Relaxed structures from a DFT study of the Al vacancy at the As core of the 90° Shockley partial in AlAs (F-43m)

They can include metastable forms and reference structures, such as a clean host or a free molecule. Learned potentials proposed many of the starting structures, and made any amorphous part.

The defect in the dipole's cell (Al287As288, net moment 1 μB), relaxed in r2SCAN:
575
Lattice="19.6482 -19.728 0.0167 22.0094 19.728 -0.0284 0 0 16.0645" pbc="T T T"
Al 22.723 -16.02 0.014
As 22.629 -13.558 0.007
As 10.984 -10.304 0.012
As 20.343 -6.996 0.002
As 27.248 -6.973 0.007
Al 22.666 -6.159 0.001
Al 29.56 -6.157 0.027
Al 8.62 -6.137 0.012
As 36.285 -3.804 -0.007
As 8.537 -3.666 0.015
As 22.799 -3.697 -0.002
As 29.66 -3.7 0.026
Al 3.819 -2.867 0.01
Al 1.105 0.413 0.011
As 21.184 2.87 -0.006
Al 30.61 3.557 0.044
Al 23.522 3.711 -0.007
Al 16.673 3.752 -0.003
As 30.64 6.073 0.018
As 16.737 6.19 0.005
As 23.63 6.17 -0.002
Al 32.976 6.918 -0.015
Al 19.045 6.997 0
Al 25.966 6.985 0.001
As 12.154 9.445 -0.008
As 19.064 9.445 0.007
As 26 9.452 -0.003
Al 14.459 10.241 0.029
Al 21.367 10.28 -0.004
Al 28.33 10.273 0.007
As 21.328 12.737 -0.008
As 28.307 12.745 -0.009
Al 16.725 13.494 -0.001
Al 23.633 13.565 -0.013
As 23.523 16.024 -0.025
Al 18.878 16.835 -0.026
As 3.456 -0.418 0.075
Al 7.987 0.434 0.061
As 14.432 12.675 0.074
Al 14.064 0.635 0.166
Al 31.981 -2.876 0.255
As 32.578 -0.486 0.678
Al 11.519 0.649 1.528
As 34.795 -0.641 1.792
As 12.255 -3.611 1.868
Al 24.369 0.425 1.942
Al 39.294 0.409 1.942
As 10.955 2.984 1.937
As 16.961 -16.862 1.996
Al 19.269 -16.03 2.01
As 19.164 -13.569 2.01
As 26.06 -13.514 1.994
Al 14.461 -12.796 2.009
Al 21.472 -12.741 2.013
As 14.472 -10.304 2.008
As 21.449 -10.28 2.01
As 28.336 -10.256 2
Al 16.806 -9.471 2.012
Al 30.65 -9.493 2.012
Al 9.826 -9.434 2.023
Al 23.755 -9.442 2.012
As 30.648 -7.068 2.019
As 16.858 -6.995 2.015
As 23.795 -6.986 2.009
As 9.84 -6.931 2.017
Al 19.198 -6.175 2.011
Al 26.107 -6.167 2.008
Al 12.189 -6.107 1.953
As 5.044 -3.671 2.023
As 19.334 -3.708 2.014
As 26.21 -3.711 2.003
Al 35.163 -3.052 2.029
Al 14.682 -2.862 1.977
Al 21.68 -2.867 2.003
Al 28.525 -2.908 2.011
As 28.862 -0.459 1.951
As 15.188 -0.431 2.045
As 22.009 -0.415 1.988
Al 17.508 0.418 2.003
As 4.227 2.871 1.999
As 17.746 2.87 2.004
As 24.675 2.876 1.997
Al 34.162 3.531 1.989
Al 20.065 3.704 2.003
Al 27.049 3.675 2.005
Al 6.477 3.771 1.97
Al 13.229 3.831 1.999
As 34.139 6.047 1.99
As 27.131 6.146 2.006
As 20.171 6.159 2.007
As 13.288 6.253 2.007
Al 29.488 6.933 2.032
Al 8.7 7.04 1.96
Al 15.603 7.004 2.016
Al 22.486 6.998 2.006
As 15.611 9.439 2.033
As 29.512 9.429 2.01
As 22.521 9.459 2.005
Al 17.911 10.257 2.016
Al 24.84 10.288 2.003
As 17.873 12.702 2.017
As 24.816 12.754 1.997
Al 20.159 13.551 2
Al 27.136 13.589 2
As 20.047 16.006 1.983
Al 22.328 16.85 1.98
As 21.992 19.303 1.979
Al 32.943 -6.284 2.126
Al 7.365 -2.799 2.055
Al 4.659 0.428 2.053
As 31.737 2.75 2.127
As 7.06 -0.343 2.179
As 32.901 -3.866 2.268
Al 31.162 0.317 2.451
As 11.814 -0.424 3.733
Al 11.181 -2.815 3.931
As 38.139 -0.431 3.927
Al 27.719 0.412 3.904
Al 35.749 0.387 3.869
As 20.44 -16.857 4.017
Al 22.735 -16.025 4.027
As 15.671 -13.584 4.014
As 22.626 -13.568 4.021
Al 17.993 -12.756 4.017
Al 24.917 -12.731 4.018
As 10.989 -10.296 4.027
As 17.978 -10.289 4.016
As 24.884 -10.282 4.018
Al 20.299 -9.463 4.018
Al 27.185 -9.474 4.012
Al 13.314 -9.434 4.008
As 20.347 -6.999 4.016
As 27.191 -7.04 4.019
As 13.342 -6.935 3.991
Al 29.509 -6.313 4.027
Al 22.666 -6.162 4.015
Al 15.699 -6.147 4.018
Al 8.684 -6.038 4.029
As 29.498 -3.9 4.015
As 15.803 -3.668 4.025
As 22.795 -3.703 4.012
As 8.713 -3.512 4.035
Al 3.803 -2.871 4.021
Al 18.191 -2.872 4.017
Al 25.12 -2.873 4.008
As 3.478 -0.416 4.026
As 18.539 -0.421 4.05
As 25.402 -0.418 3.984
Al 1.134 0.418 3.993
Al 14.084 0.427 4.043
Al 20.902 0.418 4.016
As 28.203 2.842 4.033
As 35.441 2.837 3.988
As 14.321 2.883 3.975
As 21.188 2.87 4.011
As 7.554 3.018 4.004
Al 16.625 3.706 4.007
Al 23.527 3.707 4.005
Al 37.777 3.675 3.973
Al 9.832 3.828 3.976
As 16.717 6.156 4.021
As 23.64 6.172 4.009
As 9.849 6.26 3.963
Al 32.987 6.931 4.003
Al 12.146 7.047 4.011
Al 19.028 6.977 4.014
Al 25.976 6.996 4.009
As 19.056 9.428 4.018
As 12.147 9.474 4.02
As 26.02 9.47 4.007
Al 21.358 10.272 4.012
Al 28.354 10.304 4.011
As 21.322 12.73 4.006
As 28.362 12.797 4.001
Al 16.73 13.496 4.037
Al 23.626 13.561 4.001
As 23.512 16.019 3.988
Al 18.889 16.846 3.986
As 36.3 -3.788 4.057
Al 30.626 3.604 4.121
As 30.641 6.096 4.069
Al 14.467 10.224 4.051
As 14.452 12.649 4.097
Al 31.72 -3.029 4.267
Al 8.043 0.624 4.278
As 31.181 -0.623 4.82
Al 10.365 0.646 5.378
As 28.872 -0.607 5.807
As 34.821 -0.486 5.925
Al 39.316 0.412 5.931
As 10.968 2.966 5.941
As 16.955 -16.861 6.016
Al 19.27 -16.034 6.026
As 19.162 -13.572 6.029
As 26.059 -13.513 6.042
Al 14.507 -12.747 6.024
Al 21.471 -12.747 6.031
As 14.491 -10.27 6.015
As 21.444 -10.286 6.029
As 28.338 -10.256 6.023
Al 16.823 -9.456 6.023
Al 23.748 -9.452 6.024
Al 30.648 -9.476 6.049
Al 9.829 -9.429 6.035
As 16.871 -6.987 6.016
As 23.78 -7 6.027
As 9.843 -6.928 6.034
Al 19.208 -6.171 6.023
Al 26.091 -6.2 6.03
Al 12.19 -6.099 6.018
As 26.166 -3.753 6.03
As 5.019 -3.7 6.02
As 19.344 -3.708 6.017
As 12.25 -3.6 6.02
Al 28.482 -3.025 6.02
Al 21.689 -2.869 6.022
Al 35.134 -2.948 6.038
Al 7.329 -2.824 6.03
As 22.019 -0.419 6.021
Al 24.355 0.437 6.009
As 4.218 2.877 6.029
As 17.727 2.864 6.019
As 24.666 2.887 6.019
Al 20.054 3.696 6.016
Al 27.03 3.699 6.016
Al 34.275 3.671 6.035
Al 6.477 3.771 6.036
Al 13.242 3.772 5.968
As 34.192 6.143 6.015
As 13.284 6.209 6.005
As 20.165 6.153 6.02
As 27.124 6.166 6.023
Al 8.704 7.035 5.987
Al 15.593 6.992 6.031
Al 22.482 6.99 6.015
As 22.518 9.451 6.017
As 29.507 9.457 6.027
Al 17.914 10.239 6.029
Al 24.837 10.278 6.013
As 17.887 12.681 6.032
As 24.807 12.74 6.007
Al 20.166 13.552 6.015
Al 27.125 13.568 6.003
As 20.055 16.011 5.997
Al 22.338 16.855 5.997
As 22.03 19.313 5.975
As 30.645 -7.045 6.06
Al 32.952 -6.28 6.118
Al 14.66 -2.84 6.056
As 6.805 -0.412 6.134
Al 4.509 0.42 6.077
Al 17.397 0.42 6.06
Al 29.474 6.972 6.05
As 15.609 9.43 6.059
As 32.912 -3.849 6.21
As 15 -0.38 6.151
As 31.94 2.823 6.155
Al 32.601 0.439 6.501
As 10.353 -0.391 7.697
Al 10.864 -2.819 7.946
Al 27.959 0.419 7.945
Al 35.967 0.382 7.892
Al 9.864 3.806 7.948
As 20.434 -16.856 8.039
Al 22.725 -16.02 8.047
As 15.677 -13.573 8.038
As 22.629 -13.558 8.041
Al 17.999 -12.747 8.04
Al 24.913 -12.687 8.036
As 10.988 -10.284 8.049
As 17.978 -10.279 8.037
As 24.899 -10.241 8.036
Al 13.323 -9.455 8.029
Al 20.301 -9.456 8.038
Al 27.207 -9.431 8.031
As 13.369 -6.973 8.007
As 20.347 -6.991 8.036
As 27.238 -6.982 8.041
Al 15.719 -6.171 8.03
Al 22.669 -6.157 8.038
Al 8.621 -6.134 8.044
As 36.291 -3.802 8.023
As 8.538 -3.663 8.047
As 15.852 -3.705 8.025
As 22.803 -3.694 8.035
Al 3.824 -2.866 8.041
Al 18.218 -2.885 8.03
Al 25.134 -2.856 8.037
As 18.567 -0.436 8.022
As 25.558 -0.41 7.965
As 38.284 -0.44 7.97
Al 1.117 0.416 8.045
Al 20.899 0.42 8.017
As 35.468 2.82 8.036
As 7.629 2.894 8.02
As 21.181 2.871 8.024
As 28.235 2.864 8.003
As 14.345 3.031 8.018
Al 23.517 3.714 8.022
Al 37.791 3.687 8.014
Al 16.671 3.752 8.03
As 9.85 6.238 7.99
As 16.736 6.19 8.039
As 23.627 6.173 8.027
Al 32.987 6.946 8.03
Al 12.154 7.018 8.015
Al 19.045 6.994 8.031
Al 25.961 6.991 8.029
As 12.154 9.45 8.031
As 19.067 9.441 8.038
As 25.999 9.457 8.026
Al 21.369 10.279 8.027
Al 28.327 10.283 8.031
As 21.332 12.736 8.022
As 28.307 12.753 8.019
Al 16.729 13.486 8.031
Al 23.637 13.565 8.018
As 23.528 16.024 8.006
Al 18.894 16.826 8.008
Al 29.55 -6.184 8.065
As 29.621 -3.725 8.068
As 3.464 -0.417 8.108
Al 7.986 0.435 8.093
Al 30.642 3.619 8.119
As 30.644 6.11 8.054
Al 14.459 10.243 8.069
As 14.432 12.683 8.122
Al 14.063 0.635 8.198
Al 31.948 -2.996 8.29
As 32.494 -0.59 8.801
Al 11.517 0.649 9.561
As 34.802 -0.622 9.789
As 12.255 -3.609 9.901
As 16.975 -16.856 10.044
As 19.17 -13.564 10.048
As 26.063 -13.51 10.028
Al 14.468 -12.789 10.049
Al 21.477 -12.737 10.049
As 14.475 -10.299 10.043
As 21.454 -10.276 10.045
As 28.34 -10.248 10.035
Al 16.809 -9.468 10.047
Al 23.759 -9.437 10.047
As 16.861 -6.992 10.049
As 23.801 -6.981 10.045
Al 19.2 -6.172 10.046
Al 26.113 -6.16 10.048
Al 12.19 -6.103 9.987
As 19.338 -3.706 10.048
As 26.222 -3.704 10.046
Al 14.682 -2.861 10.01
Al 21.684 -2.864 10.04
As 22.018 -0.413 10.02
As 28.89 -0.45 10.004
Al 17.507 0.419 10.036
Al 24.381 0.428 9.979
Al 39.331 0.418 10.003
As 4.229 2.873 10.033
As 17.746 2.869 10.035
As 24.675 2.88 10.019
As 10.954 2.985 9.97
Al 20.064 3.705 10.035
Al 27.046 3.683 10.026
Al 6.479 3.774 10.004
Al 13.229 3.831 10.033
As 34.145 6.059 10.029
As 20.171 6.159 10.04
As 27.128 6.156 10.029
As 13.289 6.253 10.041
Al 8.702 7.046 9.995
Al 15.604 7.004 10.049
Al 22.486 6.998 10.038
As 22.523 9.459 10.037
As 29.506 9.456 10.038
Al 17.915 10.253 10.045
Al 24.841 10.289 10.035
As 17.879 12.697 10.045
As 24.817 12.755 10.03
Al 20.165 13.546 10.031
Al 27.137 13.59 10.033
As 20.056 16 10.015
Al 22.336 16.847 10.012
As 22.016 19.302 10.017
Al 19.281 -16.025 10.05
Al 30.653 -9.481 10.052
Al 9.827 -9.425 10.06
As 30.651 -7.05 10.064
As 9.841 -6.924 10.051
As 5.045 -3.67 10.057
Al 35.162 -3.052 10.051
Al 28.537 -2.895 10.078
Al 7.366 -2.798 10.088
As 15.187 -0.43 10.078
Al 4.662 0.43 10.088
Al 34.177 3.548 10.057
Al 29.473 6.971 10.053
As 15.612 9.44 10.069
Al 32.944 -6.258 10.176
As 7.062 -0.342 10.212
As 31.747 2.783 10.168
As 32.893 -3.829 10.346
Al 31.144 0.383 10.627
As 11.813 -0.423 11.767
As 38.135 -0.443 11.943
Al 13.312 -9.436 12.045
Al 27.199 -9.447 12.047
As 20.35 -6.999 12.049
As 13.341 -6.937 12.025
As 22.802 -3.7 12.046
Al 18.19 -2.872 12.05
Al 11.18 -2.814 11.965
As 25.419 -0.412 12.016
Al 35.716 0.319 12.008
Al 1.141 0.419 12.037
Al 20.903 0.419 12.046
Al 27.746 0.417 11.974
As 35.441 2.788 12.029
As 14.322 2.883 12.008
As 21.189 2.87 12.041
As 28.185 2.859 12.046
As 7.555 3.019 12.038
Al 16.627 3.705 12.04
Al 23.529 3.707 12.034
Al 37.763 3.66 12.017
Al 9.833 3.829 12.01
As 23.64 6.172 12.04
As 9.85 6.261 11.997
Al 32.982 6.929 12.045
Al 12.147 7.049 12.044
Al 19.029 6.978 12.047
Al 25.976 6.997 12.041
As 26.019 9.471 12.04
Al 21.36 10.271 12.046
Al 28.352 10.309 12.047
As 21.324 12.728 12.041
As 28.36 12.801 12.036
Al 23.627 13.559 12.035
As 23.513 16.017 12.024
Al 18.89 16.84 12.014
As 20.447 -16.855 12.056
Al 22.74 -16.02 12.062
As 15.664 -13.597 12.051
As 22.632 -13.562 12.056
Al 17.986 -12.761 12.054
Al 24.924 -12.719 12.052
As 10.989 -10.296 12.062
As 17.976 -10.293 12.051
As 24.898 -10.267 12.052
Al 20.298 -9.463 12.052
As 27.22 -7.005 12.055
Al 22.669 -6.158 12.051
Al 29.538 -6.244 12.074
Al 15.698 -6.148 12.052
Al 8.684 -6.036 12.064
As 29.574 -3.815 12.073
As 36.305 -3.797 12.072
As 15.802 -3.669 12.057
As 8.712 -3.51 12.069
Al 3.803 -2.872 12.056
Al 25.129 -2.864 12.051
As 3.483 -0.416 12.062
As 18.54 -0.421 12.081
Al 14.084 0.427 12.076
As 30.623 6.144 12.078
As 16.719 6.155 12.053
As 19.057 9.428 12.051
As 12.149 9.476 12.054
Al 14.466 10.233 12.084
As 14.452 12.659 12.135
Al 16.733 13.496 12.061
Al 30.589 3.664 12.15
Al 8.043 0.624 12.313
Al 31.778 -2.84 12.374
As 31.435 -0.353 13.047
Al 10.365 0.646 13.412
As 28.969 -0.53 13.849
As 34.594 -0.545 13.924
As 14.476 -10.3 14.047
As 16.864 -6.999 14.048
As 19.339 -3.713 14.048
Al 24.354 0.433 14.039
Al 39.29 0.393 13.97
As 24.661 2.884 14.049
As 10.97 2.966 13.973
Al 34.181 3.538 14.049
Al 20.058 3.696 14.049
Al 27.023 3.698 14.045
Al 13.243 3.771 13.999
As 34.153 6.06 14.042
As 13.286 6.207 14.036
Al 8.705 7.04 14.018
Al 22.485 6.989 14.049
Al 24.837 10.275 14.049
As 24.806 12.738 14.042
Al 20.163 13.553 14.047
Al 27.125 13.566 14.04
As 20.049 16.01 14.031
Al 22.331 16.854 14.03
As 22.016 19.311 14.006
As 16.95 -16.874 14.051
Al 19.262 -16.039 14.06
As 19.16 -13.575 14.062
As 26.061 -13.51 14.075
Al 14.468 -12.789 14.056
Al 21.469 -12.745 14.063
As 21.448 -10.284 14.061
As 28.34 -10.25 14.055
Al 16.809 -9.472 14.055
Al 30.648 -9.466 14.08
Al 9.827 -9.432 14.07
Al 23.754 -9.443 14.057
As 23.794 -6.989 14.059
As 30.649 -7.036 14.093
As 9.841 -6.93 14.067
Al 19.202 -6.177 14.054
Al 26.107 -6.173 14.064
Al 32.945 -6.246 14.149
Al 12.188 -6.101 14.051
As 5.018 -3.703 14.056
As 26.204 -3.725 14.063
As 12.25 -3.601 14.053
Al 21.684 -2.87 14.052
Al 28.519 -2.939 14.061
Al 35.164 -2.897 14.053
Al 7.328 -2.825 14.064
Al 14.659 -2.841 14.088
As 22.016 -0.42 14.05
Al 4.509 0.42 14.114
Al 17.397 0.419 14.092
As 31.802 2.751 14.098
As 4.22 2.878 14.063
As 17.73 2.863 14.052
Al 6.478 3.773 14.069
As 20.167 6.154 14.054
As 27.122 6.166 14.055
Al 15.595 6.991 14.06
Al 29.472 6.969 14.088
As 15.61 9.429 14.087
As 22.518 9.45 14.052
As 29.505 9.456 14.063
Al 17.913 10.244 14.061
As 17.884 12.685 14.063
As 6.805 -0.412 14.168
As 15 -0.381 14.183
As 32.937 -3.826 14.259
As 10.352 -0.393 15.731
Al 35.827 0.298 15.837
Al 27.947 0.407 15.937
As 13.366 -6.982 16.038
Al 10.863 -2.82 15.978
As 25.542 -0.411 16.001
As 38.212 -0.442 15.986
Al 20.897 0.419 16.047
As 35.429 2.764 16.045
As 28.199 2.853 16.042
Al 37.743 3.657 16.033
Al 9.864 3.805 15.979
As 9.85 6.237 16.02
Al 12.154 7.015 16.045
As 20.432 -16.858 16.07
As 15.659 -13.596 16.065
Al 17.982 -12.76 16.068
Al 24.913 -12.685 16.067
As 17.971 -10.289 16.067
As 24.902 -10.238 16.067
Al 13.316 -9.467 16.057
Al 20.294 -9.461 16.067
Al 27.21 -9.422 16.062
Al 15.715 -6.177 16.06
As 15.85 -3.709 16.056
Al 18.215 -2.887 16.061
Al 25.129 -2.854 16.058
As 18.566 -0.438 16.054
As 7.629 2.893 16.052
As 14.347 3.031 16.05
